Simulation summary

AuO(110) slab in I4₁/a, no. 88, 7.2 Å slab by r²SCAN → E_vac − E_VBM 6.21 eV
Sc₁₂GaAl₃ in P4/mmm, no. 123, Scᵢ⁰ defect, calculated in a cell of 32 atoms by r²SCAN+SOC → D(E) averaged from about 0.4 eV below to about 0.4 eV above E_F 1.167 states/eV per atom
Pt₂Al in Pnma, no. 62 by mBEEF → V/N 14.1 Å³/atom
Nb₅Fe(100) slab in Cmmm, no. 65, 4.5 Å slab by MS-B86bl → work function Φ 4.16 eV
Ga₂Al₃P₅ in I4̄m2, no. 119, Ga_Al⁰ defect (site 2 of 2), 50-atom supercell, elemental reference states by LDA (remark: doubtful: it includes the strain energy of another functional's geometry) → formation enthalpy 0.44 eV
MgAg3Ga3 in R-3, neutral Ag-on-Mg antisite, 28-atom cell by GGA-PBEsol → D(E) averaged from about 0.4 eV below to about 0.4 eV above E_F 0.249 states/eV per atom
CdZn₂S₃ in Imm2, no. 44 by GGA-PBEsol → computed width of the largest electronic gap close to E_F 1.573 eV, computed ε(lowest unoccupied) − ε(highest occupied) 1.573 eV
TaMo4Se10 in P1 by r²SCAN+D3(BJ) → V/N 20.6 Å³/atom